crystal, symmetry, system, functional, remark, result, lab value
silver tantalate (AgTaO3), R-3c, "(11-20) surface plane, slab thickness = 10.9 Å", PBEsol, -, mean distance to the nearest neighbour 1.988 Å; distance between the film's outermost nuclei 10.36 Å; shortest distance between two atoms 1.837 Å, -
1T-titanium diselenide, P-3m1, "sheet, 3-layer", r2SCAN+D3(BJ), -, work function 5.46 eV, -
In3PAsSb (010) surface, Imm2, slab thickness = 6.6 Å, HSE06, -, ionization potential 5.06 eV, -
L10 PdAu, -, -, PET-MAD-S 1.6 (machine-learned potential), -, shear modulus (Hill average) 37.92 GPa; Young's modulus (Hill average) 104.4 GPa; energy of mixing from Au and Pd in the Fm-3m structure -78.77 meV/atom, -
corundum vanadium(III) oxide (0001) surface, -, slab thickness = 7.1 Å, PBEsol, doubtful, magnetic moment 0.19 μB/atom, -
WMo2S4Se2, P3m1, -, LDA, -, calculated widest gap near the Fermi level 0.551 eV; calculated gap between filled and empty levels 0.551 eV, -
ordered Ta0.5Nb0.5N, Cm, "neutral niobium vacancy (site 1 of 2), 24 atoms/cell", PBE, -, density of states within about 0.4 eV of the Fermi level 0.224 states/eV per atom, -
beryllium tantalum vanadium boride (Be2TaVB2), P-6m2, "neutral tantalum on the beryllium site, 24 atoms/cell", PBEsol, -, density of states within about 0.4 eV of the Fermi level 0.379 states/eV per atom, -
barium strontium niobium oxide (BaSrNb2O6), P4/mmm, "neutral oxygen vacancy (site 2 of 3), 30-atom simulation cell, with respect to the elemental phases", PBE, -, formation energy 5.97 eV, -
EuF2, Fm-3m, -, PBEsol, -, lattice constant a 5.751 Å; density 6.635 g/cm³; mean distance to the nearest neighbour 2.490 Å; mean distance from F to its 4 nearest neighbours 2.490 Å, "a = 5.84 Å (CaF2 type), density = 6.495 g/cm³ (293 K)"
PtPd2NiSiGe3, Pm, -, PBEsol, -, volume 14.9 Å³/atom, -
GeSi4C4Sn, Cm, "substitutional aluminum on the silicon site (site 1 of 4), substituted fraction x = 1/12", SevenNet-l3i5 (machine-learned potential), -, substitution energy -0.16 eV, -
Li2Mg3As2S, P4/mmm, -, PBE, -, density of states within about 0.4 eV of the Fermi level 0.180 states/eV per atom, -
WPb2 intermetallic, P6_222, "(0001) surface plane, slab thickness = 7.6 Å", PBE, -, density of states within about 0.2 eV of the Fermi level 1.334 states/eV per atom, -
β-thorium tetrachloride (110) surface, -, slab thickness = 9.0 Å, HSE03, -, calculated band gap 5.10 eV, -
Hf3SnSe3S5, Cm, -, LDA, -, density of states within about 0.4 eV of the Fermi level 0.158 states/eV per atom, -